Formula, Space group, System, Method, Remark, Result
polar orthorhombic (Pca21) Hf0.5Zr0.5O2 with Al on 3.12% of the cation sites and P on 3.12% of the cation sites, -, "stress-free, one quasi-random Hf15Zr15AlPO64 cell, uniform polarization reversal with the polar and spacer layers swapping roles", HSE06 on r2SCAN+rVV10 geometries, "not checked against measurements; the band's highest image may be no saddle; may be too low, as this method's own top may lie elsewhere; another path to the same state is lower", energy barrier for polarization reversal 31.9 meV per formula unit
cubic AlOs, "Pm-3m, no. 221", "Mn_Os defect, rich limits set by the pure elements or spontaneous vacancies, ignoring other compounds", PBEsol on r2SCAN geometries, not checked against measurements, heat of solution of bulk manganese at the Os-rich limit 0.16 eV; heat of solution of bulk manganese at the Al-rich limit -0.55 eV